DFT results

Compound	Symmetry	System	Method	Remark	Result
cubic TiFeCuIn	F-43m	-	OFR2	not the ground state	density of states within about 0.2 eV of the Fermi energy 0.569 states/eV per atom; ⟨v_F⟩ 3.423 10⁵ m/s; near-E_F spin polarization 13.54 %; maximum spin magnetic moment on a single atom 1.904 μB
orthorhombic NbMo2	Cmmm	on the lattice of WMo2	DFT-LDA	-	density of states within about 0.2 eV of the Fermi energy 0.524 states/eV per atom
hexagonal niobium monosulfide	P-6m2	-	HSE06 hybrid DFT	-	density of states within about 0.2 eV of the Fermi energy 0.513 states/eV per atom; ⟨v_F⟩ 6.783 10⁵ m/s
orthorhombic Nb2TaMo3	Cmm2	-	r2SCAN meta-GGA	-	density of states within about 0.2 eV of the Fermi energy 0.714 states/eV per atom; orientationally averaged unscreened plasma frequency 6.862 eV; orientation-averaged ρλ product 7.709 10⁻¹⁶ Ω m²